DFT results

When aqueous [Co(C3H6NO2)(H2O)4]⁺ (octahedral, quartet, ligand bound by 1 amine N and 1 carboxyl O; ligand, in any protonation state: L-alaninate) is calculated with B3LYP-D4/C-PCM with no outer waters, the harmonic wavenumber of the highest-frequency mode is 3833 1/cm.

When [Cu(C₂H₇NO)₂(H₂O)₂]²⁺(aq) (octahedral, doublet, ligand bound by 2 alcohol OH and 2 amine N, protonated at coordinated alcohol O ×2; ligand, in any protonation state: ethanolamine) is calculated with B3LYP-D4/C-PCM with no outer waters, the harmonic wavenumber of the highest-frequency mode is 3831 1/cm.